First-principles data

| formula | symmetry | method | result |
|---|---|---|---|
| Li2ZrF6 | P-31m | r2SCAN | bulk over shear modulus 1.59; longitudinal sound speed 5.73 km/s; transverse sound speed 3.35 km/s; mean sound speed 3.72 km/s; Debye temperature 498 K; minimum lattice thermal conductivity 1.4 W/(m K) |
| Ti$_{3}$MnPd$_{2}$Al$_{3}$ | No. 189 | r2SCAN | nearest neighbours (Ti–Mn) 2.40 Å; nearest neighbours (Pd–Al) 2.72 Å |
| BaCaTe2 | I41/amd | r2SCAN+rVV10 | volume 37.9 Å³ per atom |
| Na$_{2}$UTiO$_{6}$ | No. 146 | r2SCAN shifted to the HSE06 gap | refractive index at 589 nm (across c) 2.13; refractive index at 589 nm (along c) 1.90 |
| SrPaUS6 | P-31c | HSE06 | calculated least direct gap 2.45 eV |
| TlBaTeBr | No. 166 | r2SCAN+rVV10 shifted to the HSE06 gap | refractive index at 589 nm (across c) 2.72; refractive index at 589 nm (along c) 2.69 |
| Hf$_{3}$CuAu$_{2}$Zn$_{3}$ | No. 189 | r2SCAN | resistivity times mean free path along worst axis 305 ×10⁻¹⁶ Ω m² |
| Ca$_{2}$SnIrO$_{6}$ | No. 14 | r2SCAN | elastic constant (C46) 0.7 GPa |